Computed values

PbBrI (P3m1, trigonal), nanosheet, N = 4 layers; LDA; energy of cleavage: 0.14 J m⁻²
3R-molybdenum(IV) selenide, nanosheet, N = 3 layers; LDA; energy of cleavage: 0.32 J m⁻²
HfSSe (P21/m, monoclinic), nanosheet, 1-layer slab; PET-OMat-S+D3(BJ) (machine-learned potential); energy of cleavage: 0.40 J m⁻²
α-SnO (P4/nmm), sheet, 2 layers; LDA; energy of cleavage: 0.49 J m⁻²
PbSnI6 (R3, rhombohedral), nanosheet, N = 2 layers; rev-vdW-DF2; energy of cleavage: 0.21 J m⁻²
MoAsBr (R3m, rhombohedral), nanosheet, N = 2 layers; LDA; energy of cleavage: 0.71 J m⁻²
14H-cadmium diiodide (P3m1, trigonal), nanosheet, 1-layer slab; PBE+D3(BJ); energy of cleavage: 0.22 J m⁻²
CuNi2I6 (C2/m, monoclinic), nanosheet, 1-layer slab; WC (remark: not the ground state; doubtful: it includes the strain energy of another functional's geometry); energy of cleavage: 0.05 J m⁻²
ZrSSe (P63mc), sheet, 2 layers; PBE+D3(BJ); energy of cleavage: 0.43 J m⁻²
TiSn2S4Se2 (Cm, monoclinic), nanosheet, N = 2 layers; MACE-MPA-0+D3(BJ) (machine-learned potential); energy of cleavage: 0.45 J m⁻²
ZrSnN2Cl2 (C2/m, monoclinic), nanosheet, N = 2 layers; optB88-vdW; energy of cleavage: 0.31 J m⁻²
1T-platinum(IV) selenide, nanosheet, N = 2 layers; r2SCAN (remark: doubtful: it includes the strain energy of another functional's geometry); energy of cleavage: -0.08 J m⁻²
WSSe (R3m, rhombohedral), nanosheet, 1-layer slab; PBE+D3(BJ); energy of cleavage: 0.58 J m⁻²
tetradymite-type Sb2SeTe2 (R-3m), sheet, 1 layer; PBE+D3(BJ); energy of cleavage: 0.45 J m⁻²
zirconium(IV) molybdate (P-3m1, trigonal), nanosheet, 1-layer slab; PBE+D3(BJ); energy of cleavage: 0.45 J m⁻²
SnGeBi4Te8 (Cm, monoclinic), nanosheet, N = 2 layers; PBE+D3(BJ); energy of cleavage: 0.51 J m⁻²